Calculated properties

We ran HSE06 on W8SiGe3 [P422] and found that its C33 is 407.1 GPa, its C44 is 128.3 GPa, its polycrystalline Poisson's ratio ν (Hill average) is 0.350, its aggregate compressional wave velocity VP is 5.072 km s⁻¹, its polycrystalline transverse sound velocity is 2.439 km s⁻¹ and its θD from the mean sound velocity is 331.4 K.